Calculated properties

We ran r²SCAN+rVV10 on ScOBr [Pmmn, No. 59] and found that its heat of formation is -3.08 eV per atom. When ZnGeTeO6 [P312, No. 149] is calculated with r²SCAN, the heat of formation is -1.45 eV per atom. We ran r²SCAN on V3N [P6322] and found that its heat of formation is -0.77 eV per atom. When Ti4C3N [R-3m, No. 166] is calculated with r²SCAN, the heat of formation is -1.25 eV per atom.